Within WC, a (110)-oriented Fe2Ni3Pt surface (P4/mmm) (3.6 Å film) is found to have a net magnetization of 1.4 μ_B/atom.
Within PBEsol, a (11-20)-oriented As2BGa2Sb surface (P3m1) (5.8 Å film) is found to have a specific surface energy of 0.8 J m⁻².
Within PBE, ordered Si0.5Ge0.125Sn0.375 (Cm) is found to have a lattice parameter a of 8.422 angstrom, a unit-cell edge length b of 8.351 angstrom and a lattice parameter c of 5.975 angstrom.
Within HSE06@PBE, a (010) film of ZrO2 (about 8 Å thick, with Hf for the outermost Zr) is found to have a theoretical energy band gap of 3.5 eV.
a (11-20)-oriented ordered In0.5Al0.5Sb surface (P3m1) (4.5 Å film) was studied in HSE06@PBE, where its theoretical E_g^dir equals 2.047 eV.
Within r2SCAN, Ni2Th (Fd-3m) is found to have a DOS within ~0.4 eV of E_F of 0.978 states/eV per atom.
Within SevenNet-0+D3(BJ) (machine-learned potential), SiGe3N4O2 (P1) is found to have a polycrystalline shear modulus in the Voigt-Reuss-Hill approximation of 59.62 GPa, a polycrystalline Young's modulus (Hill) of 142.3 GPa, a maximum zone-centre vibrational frequency of the computational cell of 937.4 1/cm, an excess enthalpy over a mechanical mixture of Cmc21 Ge2N2O and Cmc21 Si2N2O of 1.983 meV atom⁻¹, an isotropic Poisson ratio (VRH) of 0.193 and a longitudinal sound velocity v_l (polycrystalline) of 6.136 km/s.
a (010)-oriented AlAs6In5 surface (Cm) (6.4 Å film) was studied in PBE, where its VBM depth below vacuum equals 5.0 eV.
beta-SbO2 (C2/c) was studied in r2SCAN, where its theoretical energy band gap equals 2.7 eV. Measurements on SbO2 (phase not stated) find an optical gap of 2.95 eV (UV spectroscopy).
a (100)-oriented PdSSe surface (Pca21) (11.6 Å film) was studied in PBE, where its electron work function equals 4.6 eV.
Within PBE, boron phosphide (BP) (I-4m2) (under +1.6% of biaxial strain in the (001) plane) is found to have a lattice parameter a of 3.266 angstrom and a lattice parameter c of 4.519 angstrom.
The (001) surface of Ti2C (Fd-3m) (4.3 Å film) was studied in PBE, where its DOS within ~0.2 eV of E_F equals 0.622 states/eV per atom.